GLLB-SC run on ordered BeHg0.5Zn0.5S2 [Cm, #8] finished: hole mass (harmonic mean over directions) = 0.600 m_e
DFT-r2SCAN run on H3Se2 [P1, #1], pressurized to 3 GPa finished: hole mass (harmonic mean over directions) = 0.925 m_e
DFT (LDA) run on C4H6Cl10Si4 [P-1, #2], pressurized to 2 GPa finished: hole mass (harmonic mean over directions) = 1.670 m_e
DFT-r2SCAN run on calcite-type iron(III) borate, ε_[0001] = +1%, uniaxial finished: hole mass (harmonic mean over directions) = 1.037 m_e, largest spin moment on one atom = 4.110 μB, energy relative to the unstrained cell = 0.467 meV/atom, uniaxial stress, positive in tension = 2.002 GPa [observed: unstrained FeBO3 (R-3c): ordered moment = 4.7 μB (for Fe, 77 K)]
SCAN run on Cs2CdGeTe4 [I-42m, #121] finished: hole mass (harmonic mean over directions) = 0.578 m_e
DFT-PBEsol run on CuTeAsSe [R3m, #160] (remark: doubtful: the gap is so narrow that the bands may be inverted) finished: hole mass (harmonic mean over directions) = 0.337 m_e
DFT-r2SCAN run on HfVO4 [C2/m, #12], (001)-plane biaxial strain: +2.4%, cell clamped out of plane (remark: doubtful) finished: hole mass (harmonic mean over directions) = 3.779 m_e
r²SCAN+rVV10 run on ordered In0.25Ga0.75P [P3m1, #156], -2% biaxial strain parallel to (10-10) finished: hole mass (harmonic mean over directions) = 0.320 m_e, energy relative to the unstrained cell = 10.26 meV/atom, mean in-plane stress, positive in tension = -3.814 GPa
DFT-r2SCAN run on SrInGaO4 [Imma, #74], in the unit cell of BaInGaO4 (remark: doubtful) finished: hole mass (harmonic mean over directions) = 3.136 m_e
WC run on Li2InBS4 [I-4, #82] (remark: doubtful) finished: hole mass (harmonic mean over directions) = 1.153 m_e
DFT (LDA) run on C2N4O4S3 [C2/c, #15], -3% biaxial strain parallel to (001) finished: hole mass (harmonic mean over directions) = 6.080 m_e
DFT-PBEsol run on In3P2As [P-4m2, #115], P-4m2-type order, 44% pairs of dissimilar atoms (remark: doubtful: the gap is so narrow that the bands may be inverted) finished: hole mass (harmonic mean over directions) = 0.057 m_e
HSE06+D3 run on C4H4O2 [P2_1, #4], pressurized to 0.5 GPa (remark: doubtful: two programs disagree under rVV10) finished: hole mass (harmonic mean over directions) = 2.564 m_e
DFT-PBEsol run on Cs4Ag2PAs [Amm2], -0.8% biaxial strain in the (100) plane finished: hole mass (harmonic mean over directions) = 0.880 m_e, energy relative to the unstrained cell = 0.564 meV/atom, mean in-plane stress, positive in tension = -0.301 GPa
DFT (LDA) run on Pb5CdSn2Se8 [Cm, #8] finished: hole mass (harmonic mean over directions) = 0.241 m_e
LMBJ run on Cd7HgSeTe7 [Pmm2] finished: hole mass (harmonic mean over directions) = 0.279 m_e
WC run on Au2ZnSiS4 [I-4, #82] (remark: doubtful) finished: hole mass (harmonic mean over directions) = 0.879 m_e
DFT-r2SCAN run on Cs2PbHgCl6 [Fm-3m, #225], ε_[111] = -3.6%, uniaxial finished: hole mass (harmonic mean over directions) = 0.482 m_e, energy relative to the unstrained cell = 3.090 meV/atom, uniaxial stress, positive in tension = -0.793 GPa
DFT-PBEsol run on caesium manganese bromide [P6_3/mmc, #194], +1% biaxial strain parallel to (0001) (remark: not the ground state; doubtful) finished: hole mass (harmonic mean over directions) = 1.137 m_e
DFT (LDA) run on tetragonal SiS2 [I-42d], at 3 GPa finished: hole mass (harmonic mean over directions) = 0.947 m_e
vdW-DF3-opt1 run on YScO4 [Cm, #8] finished: hole mass (harmonic mean over directions) = 1.909 m_e
SCAN run on β-tetrathiafulvalene (C6H4S4) (remark: doubtful) finished: hole mass (harmonic mean over directions) = 3.088 m_e
DFT-PBEsol run on potassium pentachlorooxomolybdate(V) [I4mm, #107], -3% strain along [100], no Poisson relaxation finished: hole mass (harmonic mean over directions) = 1.855 m_e, largest spin moment on one atom = 0.805 μB, energy relative to the unstrained cell = 2.340 meV/atom, uniaxial stress, positive in tension = -0.922 GPa
r²SCAN+rVV10 run on GeH3BrClF [Pnma] finished: hole mass (harmonic mean over directions) = 2.492 m_e